Simulation summary

r²SCAN+rVV10 run on Cs2 Pb2 S2 Te1 in C2/m finished: NN Pb–S separation = 2.64 Å, NN Pb–Te separation = 3.12 Å, NN Cs–S separation = 3.65 Å
r²SCAN+rVV10 run on C2H8Li2N8O8 in C2/c finished: avg. Bader vol. (Li) = 3.1 Å3, avg. Bader vol. (C) = 4.9 Å3, avg. Bader vol. (O) = 16.1 Å3, avg. Bader vol. (N) = 10.5 Å3, avg. Bader vol. (H) = 2.0 Å3
r²SCAN+rVV10 run on As3 Ba1 Sn3 in R-3 finished: enthalpy of formation = -0.42 eV atom⁻¹
r2SCAN run on Ga3 Pt2 Sr4 in C2/m finished: real permittivity ε′ at 633 nm = -8.0, absorptive part ε2 of the complex permittivity for 633 nm light = 13
r2SCAN run on Ba2 Si3 Zn6 in P-62m finished: average Bader charge of Ba = 1.21 e, average Bader charge of Zn = 0.01 e, average Bader charge of Si = -0.83 e
r2SCAN run on B1 Co3 Fe1 La1 in P6/mmm finished: (ρλ)_max (worst transport axis) = 21.9 ×10⁻¹⁶ Ω m², transport spin polarization = 43 %
r2SCAN run on Ba2Ir2InSn3 in Cm finished: free-carrier plasma frequency = 3.50 eV, rms Fermi velocity ⟨v_F²⟩^(1/2) = 4.98 ×10⁵ m/s, figure of merit ρ0λ = 21.0 ×10⁻¹⁶ Ω m², smallest intraband plasma frequency = 2.77 eV, maximum plasma frequency = 4.39 eV, figure of merit ρλ along the optimal transport axis = 14.1 ×10⁻¹⁶ Ω m²
r2SCAN run on Ce1 Hf2 N4 in Cmcm finished: N(EF) = 0.013 per eV per atom
r2SCAN run on Cr1 Ir1 V4 in Cmmm finished: stiffness matrix element C11 = 323 GPa, stiffness matrix element C12 = 88.6 GPa, stiffness matrix element C13 = 150 GPa, stiffness matrix element C22 = 351 GPa, stiffness matrix element C23 = 100 GPa, stiffness matrix element C33 = 339 GPa
r2SCAN run on CaYPd4Ge2 in P-6m2 finished: mean atomic volume = 18.8 A^3/atom
r2SCAN run on Bi2 Ge2 Pd1 Pt7 in I4/mmm finished: electron occupation of the 4d subshell per palladium atom = 9.2, occupied Pd 4d band center relative to the Fermi level = -2.81 eV, electron occupation of the 5d subshell per platinum atom = 9.0, occupied Pt 5d band center relative to the Fermi level = -3.28 eV, electron occupation of the 4s subshell per germanium atom = 1.5, occupied Ge 4s band center relative to the Fermi level = -8.81 eV
r²SCAN+rVV10 run on Co3 Se12 Ta4 in P-1 finished: mean atomic volume = 21.1 A^3/atom
r2SCAN run on CrRh5Pd2 in I4/mmm finished: computed bandgap = 0.00 eV
r²SCAN+rVV10 run on Ca1 Cu1 Sb1 Te3 in P21/m finished: avg. Bader vol. (Ca) = 15.2 Å3, avg. Bader vol. (Cu) = 15.2 Å3, avg. Bader vol. (Sb) = 24.0 Å3, avg. Bader vol. (Te) = 39.8 Å3
r²SCAN+U run on K2 Mn2 O21 P6 Sr3 in P21 finished: NN P–O separation = 1.50 Å, NN Mn–O separation = 2.04 Å, NN Sr–O separation = 2.45 Å, NN K–O separation = 2.70 Å
r²SCAN+rVV10 run on α-ZnC2O4·2H2O finished: b-axis hole effective mass = 0.60 m0, hole eff. mass (7° from ab-plane normal) = 41 m0
HSE06 run on B1 strontium sulfide finished: computed minimum direct energy gap = 3.97 eV, computed electronic band gap Eg with SOC included = 3.40 eV; vs expt.: smallest direct gap 4.83 eV (NaCl structure, 2 K, at X), band gap 4.1 eV (298 K)
r²SCAN shifted to the HSE06 gap run on F12 K2 Rb1 Rh3 in R-3m finished: n(0) = 1.66, optical permittivity ε_opt = 2.76, index of refraction n for 589 nm light = 1.71, Δn (long-wavelength limit) = 0.060, birefringence at 589 nm = 0.100, Abbe number (νd) = 16
r²SCAN+rVV10 shifted to the HSE06 gap run on K1 Li1 Pa1 Se3 in Cmcm finished: n(0) = 2.20, optical permittivity ε_opt = 4.85, index of refraction n for 589 nm light = 2.31, Δn (long-wavelength limit) = 0.178, birefringence at 589 nm = 0.216, photon energy at which the direct absorption coefficient reaches 1 μm⁻¹ = 2.61 eV
r2SCAN run on Al1 O13 Pb4 Sb3 in R3m finished: enthalpy of formation = -1.72 eV atom⁻¹
r2SCAN run on Co1 La1 Sn5 in P4/mmm finished: volume scaling exponent of the magnetic moment = 4.38, bulk modulus = 63.6 GPa
r2SCAN run on Ag1 In1 Zn1 in P3m1 finished: imaginary part of the interband dielectric function at 3 eV = 6.0, imaginary part of the interband dielectric function at 5 eV = 2.1
r2SCAN run on Au2 Ba1 Ga1 in Pnma finished: free-carrier plasma frequency = 2.54 eV, rms Fermi velocity ⟨v_F²⟩^(1/2) = 4.88 ×10⁵ m/s, figure of merit ρ0λ = 41.8 ×10⁻¹⁶ Ω m², smallest intraband plasma frequency = 1.95 eV, maximum plasma frequency = 3.18 eV, figure of merit ρλ along the optimal transport axis = 29.4 ×10⁻¹⁶ Ω m²
r²SCAN+U run on Co1 O8 Sr4 Ta1 in Cmmm finished: bulk modulus = 141 GPa